a parallel bilayer of GaSe-type AlS on H-MoTe2 in AbA BccB stacking (sites lettered from the bottom, anions in capitals, strained to a common lattice) was studied in r2SCAN+rVV10 (remark: not checked against measurements), where its perpendicular distance between facing atomic planes of neighbouring layers equals 3.440 Å, its potential step (top vacuum minus bottom vacuum) equals 78.1 mV, its interlayer shear mode frequency in the rigid-layer approximation equals 17.7 cm⁻¹, its layer-breathing mode (LBM) frequency for rigid layers equals 31.9 cm⁻¹ and its electron transfer from the bottom layer to the top layer equals -1.38 ×10¹² cm⁻².
a bilayer of H-MoSTe (S-Mo-Te from the bottom) on WSe2 in AbA BcB stacking (stacking written from the bottom layer up, anion sites capitalized, lattice mismatch fully accommodated by strain) was studied in optB86b-vdW (remark: not checked against measurements; sensitive to the choice of valence shells), where its perpendicular distance between facing atomic planes of neighbouring layers equals 3.020 Å.
Within r2SCAN+rVV10, a 0°-aligned PtS2-on-HfS2 heterobilayer in the AbC AbC registry (stacking written from the bottom layer up, anion sites capitalized, lattice mismatch fully accommodated by strain) (remark: not checked against measurements) is found to have a perpendicular distance between facing atomic planes of neighbouring layers of 2.933 Å, a potential step (top vacuum minus bottom vacuum) of -97.7 mV, an interlayer shear mode frequency in the rigid-layer approximation of 19.0 cm⁻¹, a layer-breathing mode (LBM) frequency for rigid layers of 30.0 cm⁻¹ and an electron transfer from the bottom layer to the top layer of 3.44 ×10¹² cm⁻².
Within LDA, a parallel bilayer of ZrS2 on H-MoTe2 in AbA BcA stacking (stacking written from the bottom layer up, anion sites capitalized, lattice mismatch fully accommodated by strain) (remark: not checked against measurements; rough, as the gap is nearly or fully closed) is found to have a perpendicular distance between facing atomic planes of neighbouring layers of 2.953 Å, a potential step (top vacuum minus bottom vacuum) of -479.2 mV, an interlayer shear mode frequency in the rigid-layer approximation of 22.1 cm⁻¹ and a layer-breathing mode (LBM) frequency for rigid layers of 40.4 cm⁻¹.
an antiparallel bilayer of MoSi2N4 in AbBcBbA BaAcAaB stacking (site order: bottom to top, uppercase = anion) was studied in r2SCAN+rVV10, where its perpendicular distance between facing atomic planes of neighbouring layers equals 2.902 Å, its interlayer shear mode frequency in the rigid-layer approximation equals 24.6 cm⁻¹ and its layer-breathing mode (LBM) frequency for rigid layers equals 35.6 cm⁻¹.
a parallel bilayer of H-MoTe2 in AbA BcB stacking (under a vertical pressure of 4 GPa, sites lettered from the bottom, anions in capitals) was studied in rev-vdW-DF2 (remark: not checked against measurements; sensitive to the choice of valence shells), where its perpendicular distance between facing atomic planes of neighbouring layers equals 3.047 Å.
Within optB86b-vdW, an AbbA BcA-stacked parallel SnSe2-on-GaSe heterobilayer (stacking written from the bottom layer up, anion sites capitalized, lattice mismatch fully accommodated by strain) (remark: not checked against measurements; sensitive to the choice of valence shells) is found to have a perpendicular distance between facing atomic planes of neighbouring layers of 3.139 Å.
Within LDA, an antiparallel bilayer of SnSe2 in AbC AcB stacking (at +4% biaxial strain, sites lettered from the bottom, anions in capitals) (remark: not checked against measurements) is found to have a perpendicular distance between facing atomic planes of neighbouring layers of 2.511 Å, a potential step (top vacuum minus bottom vacuum) of 57.9 mV, an interlayer shear mode frequency in the rigid-layer approximation of 24.3 cm⁻¹, a layer-breathing mode (LBM) frequency for rigid layers of 36.2 cm⁻¹ and an interlayer electrostatic potential difference (top minus bottom, averaged over each layer's atoms) of 64.1 mV.